At the LDA level, MgHfAgZn in F-43m shows an enthalpy of formation of -0.16 eV atom⁻¹.
According to PET-OMat-S (machine-learned potential), Al4N3P in Cm, No. 8 has a volume per atom of 12.8 Å³ per atom.
At the vdW-DF3-opt2 level, PtGaAgZn in P4mm, No. 99 shows a volume per atom of 16.0 Å³ per atom.
At the PBEsol+D3 level, AgSnSb in F-43m shows a volume per atom of 24.7 Å³ per atom.
According to PET-OMAD-S (machine-learned potential), Zn2GaPN4 in I-4, No. 82 (remark: without LO-TO splitting) has a highest phonon wavenumber at q = 0 (without LO–TO splitting) of 858 cm^-1.
At the r²SCAN+rVV10 level, ZrPt2S5Se in Cm, No. 8 shows a mean distance between the platinum site and the 6 closest atoms of 2.417 Å.
At the r²SCAN level, Sc6As2PS3 in C2/m, No. 12 shows a volume per atom of 18.9 Å³ per atom.
According to LDA, La3ZnGa2 in P4/mmm, No. 123 has a calculated band gap of 0.00 eV.
At the r²SCAN level, Zr4C2SbTe in P-6m2, No. 187 shows a ρ of 7.298 g cm⁻³, a mean nearest-neighbor separation of 2.515 Å, a unit-cell edge length a of 3.515 Å, a lattice parameter c of 13.57 Å and a mean distance between the zirconium site and the 3 closest atoms of 2.357 Å.
According to MS-PBEl, CsKSbF6 in P3m1, No. 156 (remark: doubtful: it relaxed to a cell whose proportions differ from the given one's by over 8%) has a volume per atom of 21.5 Å³ per atom.
At the PBEsol level, MgSn2ZnSe4 in P-42m shows a volume per atom of 30.0 Å³ per atom.
At the LDA level, Cu2HfAs2 in P-3m1, No. 164 shows a volume per atom of 16.1 Å³ per atom.